Calculated properties

In experiments on GeS (orthorhombic, Pnma), the formation enthalpy is -69 kJ/mol. Calculations on cubic GeS (space group Fm3̄m) with rVV10 yield an E_form of -0.39 eV atom⁻¹.
Calculations on trigonal ordered Sn₀.₂Si₀.₈C (space group P3m1) with GGA-PBEsol yield an E_form of 0.05 eV atom⁻¹.
With r²SCAN+D3(BJ), we obtain for tetragonal AgAlO₂ (space group P4/mmm) an E_form of -1.54 eV atom⁻¹.
Calculations on Pt3Zn3Sn2 (space group R3m) with RPBE yield an E_form of -0.18 eV atom⁻¹.
With GGA-PBEsol, we obtain for Ni2AuBi (space group Fm-3m) an E_form of 0.10 eV atom⁻¹.
With PBE+D3(BJ), we obtain for orthorhombic LaTe₂ (space group Pmmn) an E_form of -1.44 eV atom⁻¹.
Calculations on orthorhombic Ti₆BC₃ (space group Amm2) with LDA yield an E_form of -0.63 eV atom⁻¹.
With PW91, we obtain for hexagonal Ti₃Ni₃GeSi₂ (space group P6̄) an E_form of -0.75 eV atom⁻¹.
Calculations on orthorhombic NbMo₃S₈ (space group Pmm2) with GGA-PBE (remark: doubtful: it includes the strain energy of another functional's geometry) yield an E_form of -0.94 eV atom⁻¹.
Calculations on KPrH2 (space group P-3m1) with r²SCAN (remark: doubtful) yield an E_form of -0.30 eV atom⁻¹.
Calculations on orthorhombic W₂MoSi₆ (space group C222) with MACE-MPA-0 (machine-learned potential) yield an E_form of -0.35 eV atom⁻¹.
With GGA-PBEsol, we obtain for CoPdNi2Si8 (space group Cm) an E_form of -0.46 eV atom⁻¹.
Calculations on TiTa2NbRu4 (space group Cmmm) with GGA-PBEsol (remark: doubtful: it includes the strain energy of another functional's geometry) yield an E_form of -0.36 eV atom⁻¹.
Calculations on monoclinic Hf₂Zr₅N₇ (space group C2/m) (C2/m site ordering, fraction of unlike pairs = 48%) with r²SCAN yield an E_form of -2.00 eV atom⁻¹.
Calculations on trigonal In₆N₃P₂As (space group P3m1) with r²SCAN yield an E_form of -0.05 eV atom⁻¹.
Calculations on orthorhombic ordered In₀.₅Ga₀.₅Se₀.₅Te₀.₅ (space group Fmmm) with GGA-PBE (remark: doubtful: it includes the strain energy of another functional's geometry) yield an E_form of -0.37 eV atom⁻¹.
With SevenNet-l3i5 (machine-learned potential), we obtain for Zn4CuGaO6 (space group P2/m) an E_form of -1.18 eV atom⁻¹.
Calculations on tetragonal Sr₂ZrRuO₆ (space group P4/mcc) with MS2 (remark: doubtful: it includes the strain energy of another functional's geometry) yield an E_form of -2.72 eV atom⁻¹.
With rev-vdW-DF2, we obtain for hexagonal ordered W₀.₅Mo₀.₅PBr (space group P6̄m2) an E_form of -0.05 eV atom⁻¹.
Experimentally, ScN (Fm-3m) has a formation enthalpy of -75 kcal/mol (298 K). Calculations on rock-salt ScN (space group Fm3̄m) with GGA-PBEsol yield an E_form of -2.11 eV atom⁻¹.
Calculations on trigonal PbSiC₂ (space group P3m1) with GGA-PBEsol (remark: doubtful: it includes the strain energy of another functional's geometry) yield an E_form of 0.86 eV atom⁻¹.
With PBE+U, we obtain for rhombohedral Gd₂Au₆Tl₃ (space group R3̄c) an E_form of -0.29 eV atom⁻¹.
Calculations on CrCoO3 (space group R3c) with GGA-PBE (remark: not the ground state) yield an E_form of -1.50 eV atom⁻¹.
With GGA-PBE, we obtain for orthorhombic TiCoPtAl (space group Pmmm) an E_form of -0.67 eV atom⁻¹.